We ran r2SCAN meta-GGA on Pd2MgCa (P4/mmm) and found that its unscreened Drude plasma energy is 6.02 eV, its minimum principal-axis bare plasma energy ħω_p,min is 5.53 eV, its first (lowest) plasmon energy is 8.68 eV, its −ε1/ε2 at 633 nm is 0.81, its solar absorptance αs (opaque) is 27 % and its luminous transmittance of a 10 nm thick film is 41 %. When Ta4GeSiC2 (P-6m2) is calculated with r2SCAN meta-GGA, the unscreened Drude plasma energy is 4.57 eV, the minimum principal-axis bare plasma energy ħω_p,min is 4.39 eV, the first (lowest) plasmon energy is 21.37 eV, the solar absorptance αs (opaque) is 43 %, the luminous transmittance of a 10 nm thick film is 18 % and the energy width ΔE of the hyperbolic window is 0.00 eV. When PrTe2Se (Cmcm) is calculated with r²SCAN+rVV10, the unscreened Drude plasma energy is 6.42 eV, the minimum principal-axis bare plasma energy ħω_p,min is 0.35 eV, the first (lowest) plasmon energy is 2.94 eV, the transparency window width above the plasmon energy is 0.00 eV, the −ε1/ε2 at 633 nm is 1.6 and the solar absorptance αs (opaque) is 40 %. When MoNb6Ta5 (Cmmm) is calculated with r2SCAN meta-GGA, the unscreened Drude plasma energy is 6.84 eV, the minimum principal-axis bare plasma energy ħω_p,min is 6.31 eV, the first (lowest) plasmon energy is 11.51 eV, the −ε1/ε2 at 633 nm is 0.08, the solar absorptance αs (opaque) is 32 % and the luminous transmittance of a 10 nm thick film is 25 %. We ran r2SCAN meta-GGA on Zn2Pt3Mg2 (C2/m) and found that its unscreened Drude plasma energy is 5.93 eV, its minimum principal-axis bare plasma energy ħω_p,min is 5.84 eV, its −ε1/ε2 at 633 nm is 0.69, its solar absorptance αs (opaque) is 30 %, its luminous transmittance of a 10 nm thick film is 30 % and its energy width ΔE of the hyperbolic window is 0.00 eV. When La2WMoC3 (Cm) is calculated with r2SCAN meta-GGA, the unscreened Drude plasma energy is 2.94 eV, the minimum principal-axis bare plasma energy ħω_p,min is 2.36 eV, the first (lowest) plasmon energy is 15.15 eV, the −ε1/ε2 at 633 nm is 0.04, the solar absorptance αs (opaque) is 48 % and the luminous transmittance of a 10 nm thick film is 34 %. We ran r2SCAN meta-GGA on Sn2Au15Sr2 (R-3m) and found that its unscreened Drude plasma energy is 4.20 eV, its minimum principal-axis bare plasma energy ħω_p,min is 3.57 eV, its −ε1/ε2 at 633 nm is 0.72, its solar absorptance αs (opaque) is 32 %, its luminous transmittance of a 10 nm thick film is 34 % and its energy width ΔE of the hyperbolic window is 0.00 eV. We ran r2SCAN meta-GGA on Ru2ZrAl (Fm-3m) and found that its unscreened Drude plasma energy is 4.78 eV, its first (lowest) plasmon energy is 15.70 eV, its solar absorptance αs (opaque) is 48 %, its luminous transmittance of a 10 nm thick film is 22 % and its mean imaginary part of the interband dielectric function from 800 to 2500 nm is 18.